Calculations on GeSiCSn (Pmm2, #25) with DFT (PBEsol) yield a DOS within ~0.2 eV of E$_{F}$ of 0.290 states/eV per atom. Calculations on Ba$_{2}$NbSnO$_{6}$ (P4/mmm, #123) (5 GPa) with DFT (r2SCAN) (remark: doubtful) yield a DOS within ~0.2 eV of E$_{F}$ of 0.339 states/eV per atom.